First-principles data

Calculations on In2GaBSb2P2 (Pmm2) with DFT-HSE06 yield a formation energy of 0.02 eV/atom.

With DFT-PBEsol, we obtain for Li2GeN2 (I4/mmm, No. 139) (remark: without LO-TO splitting) a highest zone-center phonon of 949 cm-1.

With DFT-r2SCAN, we obtain for PbZnTe2 (P-4m2, No. 115) (remark: without LO-TO splitting) a highest zone-center phonon of 172 cm-1.

With r2SCAN+SOC, we obtain for La3AlS6 (P3m1, No. 156) a formation energy of -1.94 eV/atom.

Calculations on Cd5S2Se2Te (R3m, No. 160) with HISS yield a theoretical band gap of 1.11 eV.

Calculations on Sc2HfCu (P4/mmm, No. 123) (-1% [001] uniaxial strain) with DFT-r2SCAN yield a lowest optical phonon at the zone centre (negative if imaginary) of 103.2 cm⁻¹.

Calculations on Ca3Al4Ga2 (P-62m, No. 189) with SCAN+rVV10 yield a formation energy of -0.39 eV/atom.

With B3PW91, we obtain for In2GaAlSb3P (Cm, No. 8) a theoretical band gap of 0.76 eV.

Calculations on Pt5Au (P4/mmm, No. 123) ((001)-plane biaxial strain: +2.4%, cell clamped out of plane) with HSE12 yield a density of states within about 0.2 eV of the Fermi level of 0.851 states/eV per atom, an energy relative to the unstrained cell of 25.99 meV/atom and a mean in-plane stress, positive in tension of 10.08 GPa.

Calculations on TlZnRhI6 (P312, No. 149) with DFT-PBEsol (remark: doubtful) yield a mean electronic relative permittivity of 7.731 and a long-wavelength refractive index (mean over directions) of 2.780.

With r2SCAN+D3(BJ)-ATM, we obtain for Au8SeF6 (R-3, No. 148) a formation energy of -0.52 eV/atom.

With DFT-r2SCAN, we obtain for ScZr3O (Pm-3m, No. 221) a bulk modulus of 120 GPa.